Calculated properties

Task: estimate the HSEsol result for ZrAl7 in No. 225.
Answer: volume per atom 16.7 Å3/atom

Q: What does hybrid DFT (HSE06) give for ordered Sc0.5In0.5N in No. 166 (+1.5% biaxial strain in the (0001) plane, other dimensions held)?
A: The calculated smallest direct gap is 2.512 eV.